DFT-r2SCAN gives CsCd₂AlTe₄ [C222₁] a volume of 36.5 Å³/atom.
DFT-r2SCAN gives K4Au7Sn2 [R-3m] a volume of 29.7 Å³/atom.
DFT-HSE06 gives KNaFeO(PO₄) [P2₁/m] an enthalpy of formation of -2.17 eV atom⁻¹.
DFT-PBE gives ZrIrGa [Pnma] an incompressibility of 157 GPa.
r²SCAN+rVV10 gives YCuS₂ [R-3m] an enthalpy of formation of -1.46 eV atom⁻¹.
r²SCAN with spin-orbit coupling gives RaCu4SnSe4 [Amm2] (temperature: 300, doping: 20) an n-type conductivity mass at room temperature and a doping level of 10²⁰ cm⁻³ of 0.56 m₀, a doping-optimized n-type power factor at room temperature for a 10 fs scattering time of 9.3 μW/(cm K²), an n-type PF_max (best axis, 300 K, τ = 10 fs) of 15.1 μW/(cm K²), a hole conductivity effective mass m*c (p = 10²⁰ cm⁻³, T = 300 K) of 0.83 m₀, a p-type power factor maximised over carrier concentration at room temperature for a 10 fs scattering time of 11.7 μW/(cm K²) and a maximum p-type power factor along the best axis at room temperature (τ = 10 fs) of 19.6 μW/(cm K²).
DFT-r2SCAN gives ZrTiGa [P4/nmm] a maximum local moment m_max of 0.72 μB, a magnetization of 0.18 T, an absolute spin polarisation at the Fermi level of 13 % and a ferromagnetic stabilization energy relative to the lowest competing magnetic order of 3 meV per magnetic atom.
As measured, FeTiO3 (ilmenite, R-3) has a density of 4.7 g/cm³ (specific gravity). r²SCAN+U predicts that FeTiO3 [Cc] has a mass density of 4.79 g/cm³.
In experiments on AlO(OH) (Pmn21), the density is 3.533 g/cm³ (δ). r²SCAN+U gives AlO(OH) [Pmn2₁] a mass density of 3.53 g/cm³ and an energy above the lowest-energy combination of other phases of 26 meV/atom.
r²SCAN+rVV10 gives K₅As₄ [C2/m] a volume of 31.4 Å³/atom.
DFT-PBE predicts that OsAl₂ [P6₂22] (no spin) has a mass density of 9.56 g/cm³ and an atomisation energy per atom of 5.62 eV atom⁻¹.
DFT-r2SCAN gives PaBeGe [I4₁md] an enthalpy of formation of -0.42 eV atom⁻¹.